Formula & Case & Functional & Remark & Result \\
\hline
clean monoclinic HfO$_{2}$(001) slab & surface O atom (bonded to 2 Hf; 0.1 Å below the adsorbate-free surface's top heavy atom) beside intact adsorbed RuCp2, adsorption density 0.95 nm⁻² & r²SCAN ΔSCF on r²SCAN+rVV10 geometries & its lab check passed, but had no case like this; the surface is metastable, as it has a lower form; a bond of the surface opens & E$_{B}$(O 1s) (adsorbate-free surface E$_{vac}$ = 0, calibrated to one experimental line) 534.84 eV; oxygen 1s core-electron binding energy shift (ΔCEBE) from the same level in the substrate -1.21 eV; ΔBE_initial(O 1s) vs. substrate peak -1.15 eV; final-state contribution to the O 1s core-level shift relative to the substrate peak -0.06 eV \\
hydrogen outdiffusion at the ruthenium (0001) surface & initial state: most stable site 2.15–4.3 Å deep, final state: most stable subsurface site down to 2.15 Å, moving atom: the most weakly adsorbed of 9 H per cell (15.7 nm⁻²), others remain adsorbed & rev-vdW-DF2 & not checked against measurements; not the effective barrier, as the route passes a lower minimum that would trap the atom & energy of the saddle point relative to the starting site, without zero-point energy 0.67 eV \\
heavily manganese-doped β-Ga$_{2}$O$_{3}$ (C2/m) with dopants occupying 8.33% of the gallium sites (3.2×10²¹ atoms/cm³) & neutral dopant in a periodic supercell, site coordinated by 6 O, undoped r2SCAN lattice parameters, C$_{s}$ site symmetry, without SOC & LAK on r²SCAN geometries & not checked against measurements; another form is close in energy, and other methods may prefer it; one dopant per cell can't show mixed charge states & number of itinerant carriers in the host bands per dopant 0.00 \\
amorphous In-Zn-O with In:Zn = 2:1 & O atom (bonded to 2 In and 2 Zn at 1.99 to 2.37 Å), pristine structure from quench run 7 & LAK on r²SCAN geometries & such values missed their lab check; a learned potential made the glass & ¹⁷O quadrupole coupling constant (C_Q) 3.22 MHz \\
a-InGaZnO (In:Ga:Zn = 4:1:1) & O atom (bonded to 1 In, 1 Ga and 1 Zn; to 1 In, 1 Ga and 2 Zn without the defect; 3.29 Å from the defect) at an O vacancy holding one H (charge +1; as H on metal; the missing O was bonded to 3 In; nearest metals In at 2.1 Å, In at 2.3 Å, In at 2.5 Å, In at 3.1 Å and In at 3.2 Å) & LAK on r²SCAN geometries & such values missed their lab check; a learned potential made the glass & ¹⁷O quadrupole coupling constant (C_Q) -2.82 MHz \\
AlN(10$\bar{1}$0) passivated with one NH$_{2}$ group on every outermost Al and one H atom on every outermost N & loss peak (mostly the N-H stretch of weakly hydrogen-bonded NH bonded to three Al) in the infrared difference spectrum (after less before, reacting groups only, field normal to the surface, 20 cm-1 line width) of the step N-H* + N-Hf(NH2)3* → (N)2Hf(NH2)2* + NH3 (earlier: HfCl4 binds at N-H and loses Cl as HCl, then NH3 replaces the grafted group's Cl with NH2, releasing HCl (three times)), computational cell 0.9 nm² in area & r²SCAN+rVV10 & the product may have lower forms & harmonic vibrational wavenumber ν̃ 3377 cm^-1 \\
OH-terminated m-ZrO$_{2}$($\bar{1}$11) (4.5 bridging OH nm⁻²) & C atom (bonded to 3 H and C) of intact adsorbed Si(nPr)(OMe)3, adsorption density 0.75 nm⁻² & HSE06 ΔSCF on r²SCAN+rVV10 geometries & not checked against measurements; a bond of the surface opens & core-level C 1s binding-energy shift (relative to C bonded to 3 H and C in gaseous Si(nPr)(OMe)3) -0.07 eV \\
bare anatase TiO2(101) & C atom (in C8H24N4Ta; bonded to 3 H and N; C-N 1.45 Å; one of 2 alike) of the adsorbed product of the step Ta(NMe2)5 → Ta(NMe2)4* + NMe2*, coverage 0.86 per nm² & r²SCAN ΔSCF on r²SCAN+rVV10 geometries & its lab check passed, but had no case like this; the product may have lower forms & E$_{B}$(C 1s) (adsorbate-free surface E$_{vac}$ = 0, calibrated to one experimental line) 291.50 eV \\